{"compound": "gaseous tris(dimethylamido)aluminium dimer ([Al(NMe2)3]2)", "system": "C atom (bonded to 3 H and N; C-N 1.48 Å; one of 4 alike), isolated molecule", "method": "HSE06 ΔSCF on r²SCAN+rVV10 geometries", "remark": "its lab check passed, but lacked some of these elements", "carbon 1s ionisation energy referred to the vacuum level and calibrated against one measured line [eV]": 291.22, "C 1s BE shift from C with 4 bonded H neighbors in CH4 vapor [eV]": 0.38}
{"compound": "bare β-Si3N4 (0001) surface", "system": "C atom (in C5H7O2; bonded to 3 H and C; one of 2 alike) of reacted acetylacetone (enol) (split into C5H7O2 (on N and Si) and H (on N)), θ = 0.67 nm⁻²", "method": "r²SCAN ΔSCF on r²SCAN+rVV10 geometries", "remark": "its lab check passed, but had no case like this; the surface is metastable, as it has a lower form; other products may be lower", "BE(C 1s) relative to E_vac of the surface prior to adsorption (single-line experimental calibration) [eV]": 290.08}
{"compound": "bare amorphous InGaZnO4", "system": "C atom (in C2H5O; bonded to 3 H and C) of reacted Si(OEt)4 (split into C6H15O3Si (on O and Zn) and C2H5O (on Zn)), coverage 0.86 per nm²", "method": "HSE06 ΔSCF on r²SCAN+rVV10 geometries", "remark": "its lab check passed, but had no case like this; one small patch, and a learned potential made the glass; other products may be lower", "BE(C 1s) relative to E_vac of the surface prior to adsorption (single-line experimental calibration) [eV]": 290.23}
{"compound": "non-crystalline HfO2 carrying 6.7 OH per nm² of surface", "system": "C atom (bonded to 3 H and Al; C-Al 1.96 Å) of intact adsorbed AlMe3, θ = 0.84 nm⁻²", "method": "HSE06 ΔSCF on r²SCAN+rVV10 geometries", "remark": "its lab check passed, but had no case like this; one small patch, and a learned potential made the glass; a bond of the surface opens", "BE(C 1s) relative to E_vac of the surface prior to adsorption (single-line experimental calibration) [eV]": 287.81}
{"compound": "bare (110)-oriented tungsten surface", "system": "C atom (in CH3In; bonded to 3 H and In) of reacted InMe3 (split into CH3In (on W) and 2 × CH3 (on W)), θ = 0.88 nm⁻²", "method": "r²SCAN ΔSCF on r²SCAN+rVV10 geometries", "remark": "its lab check passed, but had no case like this; other products may be lower; a charge-transfer final state, so the main line may lie higher", "C 1s core-level binding energy (CLBE, Fermi-level reference, aligned to one measured peak) [eV]": 283.54}
{"compound": "(101) surface of α-cristobalite SiO2 with a single-silanol density of 4.9 nm⁻²", "system": "C atom (in C12H33N4Ti; bonded to 3 H and C; one of 4 alike) of reacted Ti(NEtMe)4 (turned into C12H33N4Ti (with H from the slab, on O)), θ = 0.61 nm⁻²", "method": "r²SCAN ΔSCF on r²SCAN+rVV10 geometries", "remark": "its lab check passed, but had no case like this; other products may be lower", "BE(C 1s) relative to E_vac of the surface prior to adsorption (single-line experimental calibration) [eV]": 290.13}
{"compound": "CoSi2(111) without adsorbates, its outer trilayer consisting of one Co plane between two Si planes", "system": "C atom (in C6H16NSi; bonded to 3 H and C; one of 4 alike) of reacted SiH3(NiPr2) (split into C6H16NSi (on Co and Si) and H (on Co and Si)), θ = 0.91 nm⁻²", "method": "RPBE ΔSCF on r²SCAN+rVV10 geometries", "remark": "its lab check passed, but had no case like this; other products may be lower", "C 1s core-level binding energy (CLBE, Fermi-level reference, aligned to one measured peak) [eV]": 284.39}
{"compound": "Ru(0001), with a quarter layer of O in hcp hollows (2×2)", "system": "C atom (bonded to 3 H and C; one of 3 alike) of intact adsorbed tBuNH2, coverage 0.99 per nm²", "method": "r²SCAN ΔSCF on r²SCAN+rVV10 geometries", "remark": "its lab check passed, but had no case like this; the hole is probably overscreened in this small cell", "C 1s core-level binding energy (CLBE, Fermi-level reference, aligned to one measured peak) [eV]": 284.56}
{"compound": "clean NiSi(010) slab (Miller indices referred to the Pnma cell with b shortest)", "system": "C atom (in C3H5O; bonded to 3 H and C) of reacted EtCOOH (split into C3H5O (on Ni and Si) and OH (on Si)), θ = 0.89 nm⁻²", "method": "r²SCAN ΔSCF on r²SCAN+rVV10 geometries", "remark": "its lab check passed, but had no case like this; the thin slab distorts; the surface is metastable, as it has a lower form; other products may be lower", "C 1s core-level binding energy (CLBE, Fermi-level reference, aligned to one measured peak) [eV]": 284.36}
{"compound": "bare cubic TaN(100), distorted", "system": "C atom (in C5H7O; bonded to H and 2 C) of reacted acetylacetone (enol) (split into C5H7O (on Ta) and OH (on Ta)), coverage 0.65 per nm²", "method": "RPBE ΔSCF on r²SCAN+rVV10 geometries", "remark": "its lab check passed, but had no case like this; the thin slab distorts; the surface is metastable, as it has a lower form; the slab is probably too thin, so it may be 0.4 eV off; other products may be lower", "C 1s core-level binding energy (CLBE, Fermi-level reference, aligned to one measured peak) [eV]": 283.87}
{"compound": "gaseous N,N'-dimethyl-2,4-pentanediimine (enamine) (Hnacnac)", "system": "C atom (bonded to H and 2 C), single molecule in vacuum", "method": "PBEsol ΔSCF on r²SCAN+rVV10 geometries", "carbon 1s ionisation energy referred to the vacuum level and calibrated against one measured line [eV]": 289.03, "C 1s BE shift from C with 4 bonded H neighbors in CH4 vapor [eV]": -1.81}
{"compound": "SiO2 on the {0001} faces of 4H-SiC (structural model 4)", "system": "mean line of the regular C atoms inside the 4H-SiC in a stack", "method": "r²SCAN ΔSCF on HSE06 geometries", "remark": "one small model of the interface", "C 1s core-level binding energy referenced to the VBM of 4H-SiC and calibrated against one experimental peak [eV]": 281.80}